Compound	Symmetry	System	Functional	Remark	Theoretical band gap [eV]	expt.
GdSc₀.₈₇₅Ti₀.₁₂₅O₃	Pnma	random alloy	HSE	-	2.64	-
Pt₀.₁₄₃Sn₀.₈₅₇Se₂	P-3m1	random alloy	HSE	-	1.39	-
SrS₂H₂	P-3m1	-	r2SCAN+rVV10	-	3.78	-
CuIn₀.₃₇₅Al₀.₆₂₅S₂	I-42d	random alloy	HSE	-	2.17	-
CuGa₀.₂₅In₀.₇₅Se₂	I-42d	random alloy	HSE	-	0.90	undoped CuIn0.75Ga0.25Se2 (alloy, chalcopyrite, I-42d): band gap = 1.13 eV
Sc₀.₂₅Ga₁.₇₅O₃	C2/m	random alloy	HSE	-	4.36	-
Pb4BiO4(PO4)	P-1	-	r2SCAN+rVV10	-	2.93	-
Sr₁.₅Ba₀.₅ZnWO₆	Fm-3m	random alloy	HSE	The cell didn't keep the structure that is given, since the atoms of one kind of site moved 0.25 Å together, so its values are those of a distorted form	4.60	-